Calculations on Al(C$_{2}$H$_{5}$)$_{2}$I* → Al(C$_{2}$H$_{5}$)$_{2}$* + I* on θ-CuAl$_{2}$(101) (Al/Cu-terminated) with harmonic transition-state theory on r2SCAN+rVV10//rev-vdW-DF2 (remark: the same calculation in rev-vdW-DF2 missed its lab check on barriers; no saddle was found on the path) yield a log10 of the backward rate constant in s⁻¹ (300 °C, per site at unit coverages) of 13.1 and a log10 of the reaction probability per collision from the gas (300 °C) of 0.0.
With harmonic transition-state theory on RPBE//rev-vdW-DF2, we obtain for the surface step Ru(acac)_ad → Ru(CH$_{3}$C(O)CHC(CH$_{2}$)O)_ad + H_ad on ruthenium (10$\bar{1}$1) (acac: acetylacetonate) a log10 of the backward rate constant in s⁻¹ (300 °C, per site at unit coverages) of 7.2.